Relaxed structures from a DFT study of CoCp(CO)2 adsorbed on bare C54-TiSi2(001)

They can include metastable forms and reference structures, such as a clean host or a free molecule. Learned potentials proposed many of the starting structures, and made any amorphous part.

A slab (C7CoH5O2Si64Ti32), relaxed in r2SCAN+rVV10 with the first 48 atoms held:
111
Lattice="12.5473 0 0 -1.763 12.492 0 0 0 27" pbc="T T F"
Si 4.962 0.254 5
Ti 2.242 0.781 5
Si 12.07 1.307 5
Si 9.447 1.816 5
Ti 6.727 2.342 5
Si 4.008 2.869 5
Si 1.384 3.377 5
Ti 11.212 3.904 5
Si 8.493 4.43 5
Si 5.869 4.939 5
Ti 3.15 5.465 5
Si 0.43 5.992 5
Si 10.354 6.5 5
Ti 7.635 7.027 5
Si 4.915 7.553 5
Si 2.292 8.062 5
Ti -0.428 8.588 5
Si 9.4 9.115 5
Si 6.776 9.623 5
Ti 4.057 10.15 5
Si 1.337 10.676 5
Si -1.286 11.184 5
Ti 8.542 11.711 5
Si 5.822 12.238 5
Ti 0 0 7.127
Si 9.828 0.527 7.127
Si 7.204 1.035 7.127
Ti 4.485 1.562 7.127
Si 1.765 2.088 7.127
Si 11.689 2.596 7.127
Ti 8.97 3.123 7.127
Si 6.25 3.65 7.127
Si 3.627 4.158 7.127
Ti 0.907 4.684 7.127
Si 10.735 5.211 7.127
Si 8.112 5.719 7.127
Ti 5.392 6.246 7.127
Si 2.673 6.773 7.127
Si 0.049 7.281 7.127
Ti 9.877 7.808 7.127
Si 7.157 8.334 7.127
Si 4.534 8.842 7.127
Ti 1.815 9.369 7.127
Si -0.905 9.896 7.127
Si 9.019 10.404 7.127
Ti 6.299 10.931 7.127
Si 3.58 11.457 7.127
Si 0.956 11.965 7.127
Si 6.305 7.323 9.242
Ti 8.086 9.368 9.238
Ti 4.523 12.49 9.236
Si 3.569 0.559 9.273
Si 0.918 1.038 9.275
Ti 10.756 1.542 9.322
Si 8.048 2.057 9.256
Ti 2.674 3.112 9.301
Si 9.891 4.17 9.258
Ti 7.197 4.687 9.343
Si 4.49 5.175 9.283
Si 1.847 5.718 9.273
Ti 11.663 6.253 9.271
Si 8.935 6.823 9.289
Ti 3.626 7.824 9.288
Si 0.906 8.312 9.274
Si 10.822 8.804 9.268
Si 5.361 9.935 9.279
Si 2.736 10.417 9.253
Ti 0.038 10.915 9.309
Si 9.876 11.415 9.255
Si 7.248 11.918 9.281
Si 5.413 2.558 9.356
Si -0.011 3.709 9.366
Si 4.101 6.381 11.35
Si 11.287 0.023 11.374
Ti 8.573 0.724 11.38
Si 10.202 3.019 11.367
Si 7.692 3.132 11.394
Ti 9.267 5.455 11.388
Si 6.637 6.237 11.368
Si 11.051 7.53 11.374
Si 8.474 8.166 11.448
Ti 5.783 8.639 11.393
Si 3.086 9.268 11.353
Si 0.517 9.47 11.385
Ti 10.372 10.087 11.396
Si 7.654 10.585 11.432
Si 4.94 11.248 11.407
Ti 2.223 11.729 11.372
Si -0.476 12.338 11.385
Si 5.817 1.142 11.47
Si 3.168 1.774 11.519
Ti 0.379 2.301 11.477
Si 2.309 4.411 11.48
Si -0.673 4.952 11.49
Ti 1.44 6.951 11.503
Ti 4.976 3.934 11.573
C 0.85 5.16 12.602
C 3.34 3.238 12.783
O 1.045 6.34 13.277
Co 1.474 3.434 13.381
O 4.439 3.598 13.432
H 11.466 2.192 14.045
H 1.152 0.682 14.296
C -0.12 2.522 14.414
C 1.046 1.719 14.576
C 0.172 3.811 14.964
H -0.493 4.662 14.959
C 2.04 2.523 15.207
H 3.056 2.219 15.409
C 1.495 3.802 15.478
H 2.01 4.638 15.922
